Calculated properties

1. alpha-LaC2, under an applied pressure of 4 GPa: DFT-PBE DOS near EF (about ±0.2 eV) 0.333 states/eV per atom, mean magnitude of the group velocity on the Fermi surface 7.348 10⁵ m/s, free-carrier plasma energy averaged over all directions 5.756 eV, ab-plane unscreened plasma frequency 5.334 eV, intraband plasma energy for polarisation parallel to the c axis 6.520 eV, direction-averaged resistivity scaling figure of merit (ρ0λ) 12.24 10⁻¹⁶ Ω m²
2. monoclinic Sn2Hg6Se7Te (Pm, no. 6): PET-OMAD-S (machine-learned potential) volume 24 Å^3/atom
3. Ta3VO10 (Pm), +1.6% biaxial strain in the (001) plane: DFT (r2SCAN) volume 14 Å^3/atom
4. rhombohedral GeSb2Te4 (R3m, no. 160), ε_biax = -3% in the (0001) plane: rev-vdW-DF2 (0001) out-of-plane strain 3.511 %